Formula & Space group & Theory & Remark & Result \\
\hline
KCoPO$_4$·H$_2$O & Pc & r2SCAN+U & - & mean spins with what they induce (Co) 3 μB \\
Eu$_2$O$_6$TaY & P2$_1$/c & r2SCAN+U & - & mean spins with what they induce (Eu) 6.99 μB \\
B$_4$Fe & Pnnm & r²SCAN & - & mean spins with what they induce (Fe) 0.19 μB \\
CuLaO$_3$ & P4/mbm & r²SCAN & With all its spins parallel, the crystal lies 68 meV per spin above this order in r2SCAN, which is far less than in the model. So its spins don't follow the model, and none of these values can be relied on & mean spins with what they induce (Cu) 0.93 μB \\